DFT results

1. Ge$_{2}$SbGaTe$_{5}$ in P3m1, P3m1 order with 40% unlike pairs: rVV10 lattice constant a 4.255 Å, lattice constant c 17.38 Å, density 5.938 g/cm³, mean distance to the nearest neighbour 2.940 Å
2. Cu$_{3}$HgC in Pm$\bar{3}$m: DFT-PBE density of states within about 0.2 eV of the Fermi level 0.310 states/eV per atom